Simulation summary

GFN1-xTB (tight binding) gives AlB4N3P2 (space group R3m) ((0001)-plane biaxial strain: -2%) an E_strain of 10.54 meV/atom and a half-trace of the in-plane stress tensor (compression negative) of -9.155 GPa.
PET-MAD-S 1.6+D3(BJ) (machine-learned potential) gives YHAt2 (space group P63/mmc) an average volume per atom of 27.9 Å³ per atom.
PET-MAD-S 1.6 (machine-learned potential) gives W3S8O (space group Cmmm) an isotropic shear modulus μ (Hill approximation) of 54.76 GPa, a Young's modulus (Voigt–Reuss–Hill average) of 137.3 GPa, a maximum zone-centre vibrational frequency of the computational cell of 532.4 cm^-1, a ν (Hill average) of 0.254, a longitudinal sound velocity vl (polycrystalline) of 6.127 km s⁻¹ and a speed of sound (shear waves, polycrystal) of 3.519 km s⁻¹.
HISS gives BeCdHgTe3 (space group Cm) a calculated band-gap energy of 1.79 eV.